Crystal; Case; Functional; Remark; Result
water-induced Ge–N bond breaking at an oxidized germanium nitride surface under aqueous conditions (cluster model: Ge(OH)3-NHGe(OH)3); 3 further explicit waters, in pure water, associative path; LC-ωPBE-D3(BJ)/SMD//B3LYP-D4; this method missed its lab check; "Gibbs energy barrier at 25 °C (largest rise from the reactants or any minimum reached first) 67.3 kJ/mol; log10 of the Eyring rate per bond in s⁻¹ (25 °C, in pure water) 1.0"
oxidation of the Ge–Sn bond in the GeSn cluster model Ge(OH)3-SnH3 by H2O2 in aqueous solution; 3 further explicit waters, etchant at 1 mol/L, multistep oxidation; r²SCAN-D4/SMD//B3LYP-D4; this method missed its lab check; "Gibbs energy barrier at 25 °C (largest rise from the reactants or any minimum reached first) 68.1 kJ/mol; log10 of the Eyring rate per bond in s⁻¹ (25 °C, 1 mol/L of etchant) 0.9"